r2SCAN+rVV10 predicts that Dy2O3 [P-3m1] has a G of 59 GPa and a modulus of elasticity of 157 GPa. As measured, Dy2O3 (Ia-3) has a shear modulus of 65 GPa (ceramic, 298 K, extrapolated to zero porosity) and a Young's modulus of 170.5 GPa (ceramic, pore-free). r2SCAN meta-GGA predicts that AcGe2 [P6/mmm] has a K0 of 62 GPa. r2SCAN meta-GGA predicts that the (112) GaMn2Ni4Sn surface [P4/mmm] has a vacuum work function of 4.6 eV. r2SCAN+rVV10 predicts that Al4CScSe6Tl [F-43m] has a ΔEf of -1.0 eV atom⁻¹. HSE06 hybrid DFT predicts that SbO2(OH)·H2O [P21] has a theoretical direct band gap of 4.44 eV. r2SCAN meta-GGA gives Al3IrTa2 [R-3m] an average formation energy E_f for a vacancy set of 2.30 eV. r2SCAN+rVV10 predicts that CsCl-type IRb has a G of 9 GPa and a modulus of elasticity of 23 GPa. When IRb (NaCl structure, Fm-3m) is measured, the Young's modulus is 13.04 GPa (polycrystal, 298 K, Voigt-Reuss-Hill average of single-crystal constants, from single-crystal elastic constants). When IRb (rock salt, Fm-3m) is measured, the shear modulus is 5.02 GPa (300 K, Hill average of measured single-crystal constants, ultrasonic pulse). r2SCAN meta-GGA gives Hf3Cu2Sn [P4/nmm] a magnetic moment per atom of 0.0 μ_B/atom.